First-principles data

Calculations on Hf₂PdCu₂ [P4/mbm, tetragonal] with DFT (r2SCAN) yield a cell parameter a of 6.866 angstrom and a lattice parameter c of 3.442 angstrom.

With DFT (LDA), we obtain for the (11-20) CaZrNi₂Sb₂ surface [R3m, rhombohedral] (6.5 Å film) (remark: doubtful: it includes the strain energy of another functional's geometry) a specific surface energy of 1.53 J m⁻².

Calculations on the (111) surface of Pd6Zn2B [Fm-3m] (18.3 Å film) with hybrid DFT (HSE06) (remark: doubtful: it includes the strain energy of another functional's geometry) yield a specific surface energy of 1.23 J m⁻².

With PBEsol+DMFT, we obtain for anti-CdI2-type Ti2O [P-3m1] a largest long-lived d-shell local moment in the paramagnetic state of 0.059 Bohr magnetons and a largest instantaneous d-shell magnetic moment of 1.576 Bohr magnetons.

With rMS-RPBEl, we obtain for a Sn_Ge center (site 1 of 3) in Ca₂Ir₃NiGe₄ [C222, orthorhombic] (1 in 12) a density of states within about 0.4 eV of the Fermi energy of 0.539 states/eV per atom.

With WC, we obtain for the (110) Pb₂CdSeTe₂ surface [C2/m, monoclinic] (4.2 Å film) an electron affinity of 3.31 eV.

Calculations on TiNbNi [Ima2, orthorhombic] with PET-OMat-S (machine-learned potential) yield a ΔEf of -0.23 eV atom⁻¹.

With hybrid DFT (HSE06), we obtain for N substituting for P (site 1 of 3) in Ga7P3As2Sb2 [Cm] (1 in 9) a calculated occupied-unoccupied gap of 0.175 eV.

Calculations on La₃RhC₄ [P-1, triclinic] with WC yield a density of states within about 0.4 eV of the Fermi energy of 0.341 states/eV per atom.

Calculations on the (110) Y₄NbN₅ surface [I4, tetragonal] (10.6 Å film) with HSE12s+SOC yield a work function φ of 2.24 eV.

Calculations on a two-dimensional crystal of ordered InTe₀.₅S₀.₅ [R3m, rhombohedral] (2 layers) with HSE06+D3 yield an energy of cleavage of 0.19 J m⁻².

Calculations on the (11-20) ordered In₀.₅Al₀.₅Se surface [R3m, rhombohedral] (9.3 Å film) with HISS yield an ionization energy of 5.35 eV.